Computed values

crystal, system, method, remark, result
amorphous SiO2 surface bearing 4.1 OH per square nanometer, "etch step (*O)2SiF2 + HF(g) + MeOH(g) → (*O)SiF3 + *OH + CH3OH(g) (HF breaking the Si-O back bond, with MeOH as the proton's relay; once the site has reacted with 1 HF), at the Si that starts bonded to F at 1.57, F at 1.58, O at 1.60 and O at 1.61 Å, whose 1.61 Å bond breaks, 1.45 nm² cell", transition-state theory on HSE06-D3(BJ)//r2SCAN+rVV10, "r2SCAN+rVV10 missed its lab check on barriers; a higher saddle may lie on the way; one patch of a glass that a learned potential made; one site of one small amorphous model; the products lie above the transition state; the surface is metastable, as it has a lower form", "log10 of the rate constant of crossing the barrier in s⁻¹ (from the adsorbed state, 25 °C) 1.3; log10 of the rate constant of crossing the barrier in s⁻¹ (from the adsorbed state, 250 °C) 5.7; log10 of the rate constant of crossing the barrier in s⁻¹ (from the adsorbed state, 600 °C) 8.0"
Si(111) terminated with one H per outermost Si atom, "etch step (*Si)GeF3 + HF(g) + H2O(g) → *SiH + GeF4(g) + H2O(g) (HF breaking the last Ge-Si back bond, with H2O as the proton's relay), 1.15 nm² cell", transition-state theory on RPBE//r2SCAN+rVV10, r2SCAN+rVV10 missed its lab check on barriers, "log10 of the rate constant of crossing the barrier in s⁻¹ (from the adsorbed state, 25 °C) -25.7; log10 of the rate constant of crossing the barrier in s⁻¹ (from the adsorbed state, 250 °C) -9.9"
otherwise H-passivated Si(001)-2×1 surface, "reaction CH3* + H* → CH4(g) (recombinative desorption) at neighbouring atoms of two dimers in one row (Ge-CH3 and Ge-H), 2.36 nm² cell", transition-state theory on HSE06-D3(BJ)//r2SCAN+rVV10 with a ωB97M-V cluster correction, "r2SCAN+rVV10 missed its lab check on barriers; a state with two lone dangling bonds may have a lower, spin-polarized form", "log10 of the rate constant of crossing the barrier in s⁻¹ (from the start of the path, 400 °C) -7.9; log10 of the rate constant of crossing the barrier in s⁻¹ (from the start of the path, 600 °C) -3.0; log10 of the rate constant of crossing the barrier in s⁻¹ (from the start of the path, 800 °C) 0.0; log10 of the rate constant of crossing the barrier in s⁻¹ (from the start of the path, 1000 °C) 2.1"